formula, space group, case, method, remark, bulk modulus [GPa]
NbRh₄Al, "F4̄3m, #216", -, GGA-PBEsol, -, 236
Hf2TaTiCr8, P-4m2, -, r²SCAN, -, 218
WRu₂Ga, "P4/mmm, #123", -, r²SCAN, -, 275
PdNi₆Ge₄, "P3m1, #156", -, MACE-MPA-0 (machine-learned potential), -, 139
Ta₂FeSi₂, "P4/mbm, #127", -, GGA-PBEsol, -, 229
Ga₄AlBAs₆, "P3m1, #156", on the lattice of Ga4AlBP6, PET-OMat-S (machine-learned potential), -, 120
V2Co, I4/mcm, -, GGA-PBEsol, -, 225
InBSbAs, "Pmm2, #25", -, PET-OMat-S (machine-learned potential), -, 63
CaAuAg3, I4mm, on the lattice of CaAuCd3, r²SCAN, -, 37
Hf₄Mo, "R3̄m, #166", on the lattice of Ta4Mo, PET-OMat-S (machine-learned potential), -, 204
CClN, "R3m, #160", -, DFT-LDA, -, 15
CaCoIn, Pnma, on the lattice of CaRhIn, MACE-MPA-0 (machine-learned potential), -, 40
FeTi₂Si₂, "P4/mbm, #127", -, SevenNet-0 (machine-learned potential), -, 145
NbW₄, "I4/m, #87", -, HSE, -, 298
Na2LiCoH6, Fm-3m, -, GGA-PBEsol, -, 44
ε-tetramanganese nitride, -, -, GGA-PBEsol, -, 244
RbGaBr₆, "P1, #1", -, r²SCAN, -, 6
MoRh3Al2, P4/mmm, -, MACE-MPA-0 (machine-learned potential), -, 229
CrIr, P4/mmm, -, MACE-MPA-0 (machine-learned potential), -, 245
RaMgBiH, P3m1, -, GGA-PBEsol, -, 33
AuCu₂Al, "P4/mmm, #123", on the lattice of PdCu2Al, EAM (force field), doubtful: it relaxed to a cell whose proportions differ from the given one's by over 8%, 105
In3GaAl2Sb6, C222, -, SevenNet-l3i5 (machine-learned potential), -, 38
NbMn2Fe, P4/mmm, -, GGA-PBEsol, -, 228
NaNi₂In₂, "C2/m, #12", on the lattice of SrNi2In2, HSE, -, 35